{"compound": "SrGe2", "space_group": "I4_1/amd, No. 141", "method": "HSEsol", "density of states within about 0.2 eV of the Fermi level [states/eV per atom]": 0.321}
{"compound": "B33 HfNi", "space_group": "Cmcm", "method": "DFT-LDA", "density of states within about 0.2 eV of the Fermi level [states/eV per atom]": 0.621, "mean Fermi velocity [10⁵ m/s]": 3.357}